## AgAlSe2 [R-3m, no. 166]
PET-MAD-S 1.6 (machine-learned potential) results
ΔHf: -0.6 eV atom⁻¹

## ScAu8Ga2 [P-1, no. 2], (010) slab, 9.8 Å slab
r2SCAN meta-GGA results
E_vac − EF: 4.9 eV

## W5Mo4 [I4/mmm, no. 139], (100) slab, 14.1 Å slab
HSE06 hybrid DFT results
computed energy band gap: 0.0 eV

## Nb2AlC MAX phase
r2SCAN meta-GGA results
density of states N(E) averaged over approximately EF ± 0.4 eV: 0.339 states/eV per atom

## CsClF6 [R-3m, no. 166], (11-20) slab, 8.6 Å slab
GGA-PBEsol results
ionization energy: 7.7 eV

## La3HfSb5 [P6_3/mcm, no. 193], calcium substituting for lanthanum (CaLa), site fraction 1/12
HSE06 hybrid DFT results
remark: doubtful: the average over energy may be far from the value at the Fermi level itself, and can even change the other way
density of states N(E) averaged over approximately EF ± 0.4 eV: 0.274 states/eV per atom

## L12 Fe3Al [Pm-3m]
DFT-LDA results
magnetization M: 1.7 μB/atom
lab value: Fe3Al (Fm-3m): saturation moment per atom 1.3 μB

## Pt2Cu [Pnma, no. 62]
v2-sregTM results
density of states N(E) averaged over approximately EF ± 0.4 eV: 0.864 states/eV per atom

## Ta [Im-3m, no. 229], hafnium on a lattice site (HfTa), site fraction 1/32
SOGGA11 results
density of states N(E) averaged over approximately EF ± 0.4 eV: 1.338 states/eV per atom

## YCuAs2 [C2/m, no. 12], silicon substituting for arsenic (SiAs) (4-fold site), site fraction 1/16
r2SCAN meta-GGA results
cell length c: 10.34 angstrom
avg. dopant–NN distance (4 neighbors): 2.383 angstrom
relative change in volume per atom: 0.166 %

## GaAl4PSb4 [Cm, no. 8], neutral aluminum antisite on the antimony site (AlSb) (next to 3 Al and 1 Ga), 30-atom supercell
TASK results
remark: doubtful: the moment doesn't fit the electron count, so bands are partly filled on this k-mesh
net μ_spin per cell: 0.941 μB
max. atomic spin moment ms: 0.088 μB

## GaAs [P4_2/mnm, no. 136], (100) slab, 17.3 Å slab
r2SCAN meta-GGA results
CBM depth below vacuum: 4.0 eV
lab value: GaAs (F-43m): electron affinity 4 eV (single crystal, (100) face, photoemission yield spectroscopy)